{"formula": "SiH2I adsorbed on Ni/Si-terminated NiSi(111) precovered with 0.6 iPr-dad per nm²", "case": "1.54 nm² cell, iPr-dad: 1,4-diisopropyl-1,4-diazabutadiene", "xc": "RPBE//rev-vdW-DF2", "remark": "the same calculation in rev-vdW-DF2 missed its lab check on clean surfaces", "formation energy taking SiH4(g), HI(g) and H2(g) as reference states [eV]": -1.16}
{"formula": "WBr adsorbed on (112)-oriented, Si-terminated tetragonal WSi2 after predeposition of 14.5 Si atoms per nm²", "case": "surface cell area 1.24 nm²", "xc": "optB88-vdW//rev-vdW-DF2", "remark": "the same calculation in rev-vdW-DF2 missed its lab check on clean surfaces; the surface itself rearranges; the layer rearranges into a lower form than its reference; the search may have missed a lower arrangement of the layer", "formation energy relative to W(s), HBr(g) and H2(g) [eV]": -0.99, "change in adsorption energy relative to the clean surface (positive = weaker binding) [eV]": 0.22}
{"formula": "Al(C2H5)3Cl on Al/Ru-terminated RuAl(110)", "xc": "r2SCAN+rVV10//rev-vdW-DF2", "remark": "the same calculation in rev-vdW-DF2 missed its lab check; a bond is so stretched that an adsorbate may be little more than its pieces; some starts fell apart, so it may be short-lived; the slab's lower magnetic state isn't used", "energy of formation from Al(s), CH4(g), HCl(g) and H2(g) [eV]": 1.61}
{"formula": "Cu(CH3N(CH3)CH2C(CH3)O) adsorbed on Al/Cu-terminated θ-CuAl2(101)", "xc": "rev-vdW-DF2", "remark": "this method missed its lab check", "formation energy relative to Cu(s), CH4(g), H2O(g), NH3(g) and H2(g) [eV]": 3.60}